Crystal, Case, Functional, Remark, "net GPC (Mo, 100 °C) [atoms/nm²]"
Mo thermal ALD on Mo(321) with MoO2Cl2 as the precursor and Al(CH3)3 as the co-reactant, "doses: 10 Pa for 2 s then 100 Pa for 10 s, with 5 s purges", a mean-field microkinetic model on r²SCAN+rVV10//rev-vdW-DF2 (worse than guessing on published processes), "this model missed its lab check; every site acts as a step edge in the model; saturation is unsure, as dense layers rebuild the surface; no growth of Mo, with solid C favoured; that may be false, as this functional puts deposition too far uphill", 0.00